DFT results

| Compound | Symmetry | System | Method | Remark | Anisotropic hyperfine constant b of ⁹³Nb (A∥ = a + 2b) [MHz] |
|---|---|---|---|---|---|
| monoclinic HfO2 | P21/c | Nb on Hf's site next to Y on Hf's site, charge -1, spin 1/2, about C1 symmetry, nucleus: Nb with 7 O at 2.00 to 2.26 Å, part of the defect and with the most spin | HSE06 | transition-metal guests' couplings missed their lab check; the orbital term is left out, and may be large | -97.1 |